DFT results

| Crystal | Case | Functional | Remark | Result |
|---|---|---|---|---|
| O vacancy near the interface of nitrided SiO2 on 4H-SiC(11-20) | site in the amorphous SiO2 film, 2.6 Å off interface 1, CN = 2 (Si) | DFT-HSE06 | one site in one model; a metastable level; its rebonding leaves an atom further out short of a bond; not converged with the cell's size; a charge may be bound only by the small cell; this method missed its lab check; includes rebonding | optical transition level for charge +1 → +2 above EV of 4H-SiC -0.08 eV; relaxation energy after the vertical transition from charge +1 to +2 0.99 eV; ΔQ between the relaxed geometries of charge states +2 and +1 8.6 amu^½ Å |
| vacant Si site near the interface of Al2O3 on 4H-SiC(0001) | 3.3 Å into 4H-SiC from interface 1 (Si face, (0001), 4H-SiC/Al2O3), site bonded to 4 C | DFT-HSE06 | one site in one model; a metastable level; the defect moves or rebonds away from this site; this method missed its lab check; includes rebonding | optical transition level for charge 0 → -1 above EV of 4H-SiC 3.14 eV; relaxation energy after the vertical transition from charge 0 to -1 1.04 eV; optical transition level for charge -1 → 0 above EV of 4H-SiC 1.01 eV; relaxation energy after the vertical transition from charge -1 to 0 1.09 eV; ΔQ between the relaxed geometries of charge states 0 and -1 10.1 amu^½ Å |